When the reaction Ge (adatom) + Si (top layer) → Ge (top layer) + Si (adatom) (an adatom's exchange into the top layer) on bare Si<sub>0.5</sub>Ge<sub>0.5</sub>(001)-2×1 surface, epitaxially strained to silicon (−2.0%) (periodic surface cell, 2.36 nm²) is calculated with transition-state theory on rev-vdW-DF2//r2SCAN+rVV10 (remark: not checked against measurements; one random arrangement of the alloy), the log10 of the rate constant in s⁻¹ at 400 °C is 5.1, the log10 of the rate constant in s⁻¹ at 600 °C is 6.9, the log10 of the rate constant in s⁻¹ at 800 °C is 8.1 and the log10 of the rate constant in s⁻¹ at 1000 °C is 8.8. We ran transition-state theory on HSE06-D3(BJ)//r2SCAN+rVV10 on the etch step (*O)2SiF2 + HF(g) + H2O(g) → (*O)SiF3 + *OH + H2O(g) (HF breaking the Si-O back bond, with H2O as the proton's relay; once the site has reacted with 1 HF) on α-cristobalite SiO2(101) with 4.9 F per nm² (1.63 nm² cell) (remark: r2SCAN+rVV10 missed its lab check on barriers) and found that its log10(k/s⁻¹) from the adsorbed state at 25 °C is -1.4, its log10(k/s⁻¹) from the adsorbed state at 250 °C is 3.6 and its log10(k/s⁻¹) from the adsorbed state at 600 °C is 6.2. We ran transition-state theory on RPBE//r2SCAN+rVV10 on the reaction N-H* + N-SiH2Cl* → (N)2SiH2* + HCl (later ligand exchange; following N-H* + SiH2Cl2 → N-SiH2Cl* + HCl; the grafted Si is bonded to one NH of the surface) on beta-Si<sub>3</sub>N<sub>4</sub> (0001) surface, 6.0 NH<sub>2</sub>/nm² + 6.0 NH/nm² (periodic surface cell, 1.50 nm²) (remark: r2SCAN+rVV10 missed its lab check on barriers; may be largely strain; the products lie above the transition state) and found that its log10 of the rate constant in s⁻¹ at 100 °C is -10.0, its log10 of the rate constant in s⁻¹ at 200 °C is -5.4, its log10 of the rate constant in s⁻¹ at 300 °C is -2.4 and its log10 of the rate constant in s⁻¹ at 400 °C is -0.3. When the reaction SiH2CH3* + H* → SiH2* + CH4(g) (elimination from an adsorbed fragment; the group's CH3 leaves with the other site's H) at neighbouring atoms of two dimers in one row (Si-SiH2CH3 and Si-H) on otherwise H-terminated Si(001)-(2×1) (periodic surface cell, 2.36 nm²) is calculated with transition-state theory on r2SCAN+rVV10 (remark: not checked against measurements), the log10 of the rate constant in s⁻¹ at 400 °C is -8.8, the log10 of the rate constant in s⁻¹ at 600 °C is -3.8, the log10 of the rate constant in s⁻¹ at 800 °C is -0.8 and the log10 of the rate constant in s⁻¹ at 1000 °C is 1.4. We ran transition-state theory on HSE06-D3(BJ)//r2SCAN+rVV10 on the reaction SiCl4(g) → SiCl3* + Cl* (dissociative adsorption) at two neighbouring atoms of a step's edge (bare Si and bare Si) on otherwise hydrogen-covered (000-1) face of 4H-SiC with bilayer steps (periodic surface cell, 2.62 nm²) (remark: r2SCAN+rVV10 missed its lab check on barriers; a spin crossing wasn't calculated; its electronic state is in doubt) and found that its log10(k/s⁻¹) from the adsorbed state at 1100 °C is 11.1, its log10(k/s⁻¹) from the adsorbed state at 1350 °C is 11.3 and its log10(k/s⁻¹) from the adsorbed state at 1600 °C is 11.5. When the reaction O-H* + HfCl4 → O-HfCl3* + HCl (first ligand exchange) on bixbyite-structure In<sub>2</sub>O<sub>3</sub>(111) surface hydroxylated with 3.4 bridge-bonded OH per nm² (periodic surface cell, 1.78 nm²) is calculated with transition-state theory on r2SCAN+rVV10 (remark: this method missed its lab check on barriers; the products lie above the transition state; the saddle may be that of another motion), the log10(k/s⁻¹) from the adsorbed state at 100 °C is -4.3, the log10(k/s⁻¹) from the adsorbed state at 200 °C is -0.4, the log10(k/s⁻¹) from the adsorbed state at 300 °C is 2.1 and the log10(k/s⁻¹) from the adsorbed state at 400 °C is 3.8. We ran transition-state theory on RPBE//r2SCAN+rVV10 on the reaction BCl2* → BCl* + Cl* (decomposition of an adsorbed fragment; the group's Cl moves to a surface Ge atom that is two bonds from its site, and its B atom bonds to a surface Ge atom that is two bonds from its site) at the two atoms of one dimer (Ge-BCl2 and Ge-Cl) on otherwise clean Ge(001)-2×1 (2.56 nm² cell) (remark: r2SCAN+rVV10 missed its lab check on barriers) and found that its log10 of the rate constant in s⁻¹ at 300 °C is 1.8, its log10 of the rate constant in s⁻¹ at 400 °C is 3.4 and its log10 of the rate constant in s⁻¹ at 500 °C is 4.6. When the reaction H* + H* → H2(g) (recombinative desorption) at the two atoms of one dimer (Si-H and Si-H) on hydrogen-terminated Si(001)-2×1 surface with one arsenic atom just beneath the reaction site (periodic surface cell, 2.36 nm²) is calculated with transition-state theory on HSE06-D3(BJ)//r2SCAN+rVV10 (remark: r2SCAN+rVV10 missed its lab check on barriers; its electronic state is in doubt), the log10 of the rate constant in s⁻¹ at 400 °C is -2.5, the log10 of the rate constant in s⁻¹ at 600 °C is 1.3, the log10 of the rate constant in s⁻¹ at 800 °C is 3.7 and the log10 of the rate constant in s⁻¹ at 1000 °C is 5.3. When the reaction P (adatom) + Si (top layer) → P (top layer) + Si (adatom) (an adatom's exchange into the top layer) on bare Si<sub>0.5</sub>Ge<sub>0.5</sub>(001)-2×1 surface, epitaxially strained to silicon (−2.0%) (periodic surface cell, 2.36 nm²) is calculated with transition-state theory on HSE06-D3(BJ)//r2SCAN+rVV10 (remark: not checked against measurements; one random arrangement of the alloy), the log10 of the rate constant in s⁻¹ at 400 °C is 5.6, the log10 of the rate constant in s⁻¹ at 600 °C is 7.3, the log10 of the rate constant in s⁻¹ at 800 °C is 8.4 and the log10 of the rate constant in s⁻¹ at 1000 °C is 9.2. When the reaction NH3(g) → NH2* + H* (dissociative adsorption; NH2 goes to the Ga atom and H to the N atom) at two bonded surface atoms (bare Ga and bare N) on clean Al<sub>0.25</sub>Ga<sub>0.75</sub>N(10-10) surface (periodic surface cell, 1.29 nm²) is calculated with transition-state theory on rev-vdW-DF2//r2SCAN+rVV10 (remark: r2SCAN+rVV10 missed its lab check on barriers; one random arrangement of the alloy; the adsorbed state is at another site), the log10(k/s⁻¹) from the adsorbed state at 700 °C is 7.8, the log10(k/s⁻¹) from the adsorbed state at 900 °C is 8.8 and the log10(k/s⁻¹) from the adsorbed state at 1100 °C is 9.5. We ran transition-state theory on r2SCAN+rVV10 on the reaction N-H* + ZnEt2 → N-ZnEt* + C2H6 (first ligand exchange) on AlN(10-10) with NH<sub>2</sub> on every surface Al and H on every surface N, one per atom (periodic surface cell, 0.93 nm²) (remark: this method missed its lab check on barriers) and found that its log10(k/s⁻¹) from the adsorbed state at 100 °C is 5.9, its log10(k/s⁻¹) from the adsorbed state at 200 °C is 7.2, its log10(k/s⁻¹) from the adsorbed state at 300 °C is 8.1 and its log10(k/s⁻¹) from the adsorbed state at 400 °C is 8.7. When the reaction O-H* + Ti(OiPr)4 → O-Ti(OiPr)3* + iPrOH (first ligand exchange) on hydroxylated m-HfO<sub>2</sub>(-111), OH_t = 2.3 nm⁻² and OH_br = 2.3 nm⁻² (t = terminal, br = bridging) (periodic surface cell, 1.31 nm²) is calculated with transition-state theory on rev-vdW-DF2//r2SCAN+rVV10 (remark: r2SCAN+rVV10 missed its lab check on barriers), the log10(k/s⁻¹) from the adsorbed state at 100 °C is 4.5, the log10(k/s⁻¹) from the adsorbed state at 200 °C is 6.2, the log10(k/s⁻¹) from the adsorbed state at 300 °C is 7.4 and the log10(k/s⁻¹) from the adsorbed state at 400 °C is 8.2.